DFT results

## AgCd2GaS4 (space group Pmn21), (110) surface, ending in Ag over S
r2SCAN results
surface formation energy: 0.36 J/m²

## Al2Cs2O9P2 (001) (space group P-1), top layer O, then Cs
r2SCAN results
surface formation energy: 0.29 J/m²

## alpha-CoO6V2 (20-1) (space group C2/m), top layer O, then V
r²SCAN+U results
surface formation energy: 0.83 J/m²

## maricite-type AgMgO4V (101), top layer O (out of Ag2VO), then 2 O, Ag2V (out of Ag2VO) and V
r2SCAN results
surface formation energy: 0.83 J/m²

## La3Pd4 (10-11) (space group R-3), top layer half a plane of Pd, then Pd and La
r2SCAN results
surface formation energy: 1.07 J/m²

## BaP2Ru2 (101) (space group I4/mmm), top layer P, then Ru
r2SCAN results
surface formation energy: 1.50 J/m²

## Ca5CoO6 (10-1) (space group C2/m), top layer Ca5CoO6, then Ca5CoO6
r²SCAN+U results
surface formation energy: 0.77 J/m²

## AsIn3P2 (010) (space group Cc), top layer In2AsP, then In2P2
r²SCAN+rVV10 results
surface formation energy: 0.77 J/m²

## LiCu2Si (space group Fm-3m), (100) surface, ending in half a plane of Cu over LiSi
r2SCAN results
surface formation energy: 1.48 J/m²

## orthorhombic CaHfO3 (space group Pnma), (001) surface, ending in 2 O over O
r2SCAN results
surface formation energy: 1.43 J/m²

## B2GaLi3O6 (100) (space group P-1), top layer O, then Li2B, O and O
r2SCAN results
surface formation energy: 0.59 J/m²

## hexagonal PuH3 (space group P63/mmc), (10-11) surface, ending in H over 2 H
r2SCAN results
surface formation energy: 1.14 J/m²